DFT results

compound & symmetry & case & method & result \\
\hline
orthorhombic Ag$_{2}$TeS$_{3}$ (010) surface & No. 36 & outermost layer S, subsurface Te and Ag$_{2}$S$_{2}$ & r²SCAN+rVV10 & outward displacement of the outermost S atoms relative to the slab centre -0.10 Å \\
NiAlCr4S8 & F-43m & (110) surface, ending in S (out of CrS2) over CrS (out of CrS2), NiAlCr2S4 and CrS2 & r2SCAN meta-GGA & outward displacement of the outermost S atoms relative to the slab centre -0.01 Å \\
hexagonal Sc$_{2}$SbTe (0001) surface & No. 194 & outermost layer half a layer of Te, subsurface Sc & r²SCAN+rVV10 & outward displacement of the outermost Te atoms relative to the slab centre 0.01 Å \\
CaV3O7 & Pnma & (110) surface, ending in O over V & r²SCAN+U & outward displacement of the outermost O atoms relative to the slab centre -0.05 Å \\
orthorhombic ZnRhMg$_{2}$ (110) surface & No. 63 & outermost layer half a layer of Zn, subsurface Mg & r2SCAN meta-GGA & outward displacement of the outermost Zn atoms relative to the slab centre -0.17 Å \\
trigonal SnCoTeO$_{6}$ (10-12) surface & No. 163 & outermost layer 2 O, subsurface O & r²SCAN+U & outward displacement of the outermost O atoms relative to the slab centre -0.02 Å \\
tetragonal AuCuHf$_{2}$ (100) surface & No. 99 & outermost layer half a layer of HfCu, subsurface HfAu & r2SCAN meta-GGA & outward displacement of the outermost Cu atoms relative to the slab centre -0.23 Å; outward displacement of the outermost Hf atoms relative to the slab centre -0.22 Å \\
orthorhombic K$_{2}$Nd(NO$_{3}$)$_{5}$·2H$_{2}$O (010) surface & No. 43 & outermost layer H (out of KOH), subsurface H, O, KO (out of KOH), N, 2 O, O, O, O, O, N, NdNO, N, O, O, O, O, 2 O, N, KOH, H, O, O, H, KOH and N & r2SCAN meta-GGA & outward displacement of the outermost H atoms relative to the slab centre -0.22 Å \\
monoclinic MgSrP$_{3}$O$_{2}$N$_{5}$ (001) surface & No. 14 & outermost layer P, subsurface 2 N & r2SCAN meta-GGA & outward displacement of the outermost P atoms relative to the slab centre -0.30 Å \\
triclinic AuCoF$_{6}$ (010) surface & No. 2 & outermost layer F, subsurface F and F & r²SCAN+U+rVV10 & outward displacement of the outermost F atoms relative to the slab centre -0.01 Å \\
triclinic MnBaP$_{2}$O$_{7}$ (010) surface & No. 2 & outermost layer 2 O, subsurface Mn & r²SCAN+U & outward displacement of the outermost O atoms relative to the slab centre -0.09 Å \\
cubic DyLiRb$_{2}$Br$_{6}$ (110) surface & No. 225 & outermost layer half a layer of Br, subsurface Rb$_{2}$LiDyBr$_{2}$ & r²SCAN+rVV10 & outward displacement of the outermost Br atoms relative to the slab centre -0.06 Å \\
triclinic VTa$_{2}$F$_{12}$ (011) surface & No. 2 & outermost layer F, subsurface F and F & r²SCAN+U+rVV10 & outward displacement of the outermost F atoms relative to the slab centre -0.07 Å \\
orthorhombic AuKS$_{5}$ (110) surface & No. 72 & outermost layer 2 S, subsurface half a layer of K and S & r2SCAN meta-GGA & outward displacement of the outermost S atoms relative to the slab centre 0.11 Å \\
monoclinic Sc$_{4}$GeTe$_{4}$ (31-2) surface & No. 12 & outermost layer Sc, subsurface Sc$_{2}$GeTe$_{4}$ & r²SCAN+rVV10 & outward displacement of the outermost Sc atoms relative to the slab centre -0.25 Å \\
B33 NiZr (010) surface & - & outermost layer Zr, subsurface Ni & r2SCAN meta-GGA & outward displacement of the outermost Zr atoms relative to the slab centre -0.05 Å \\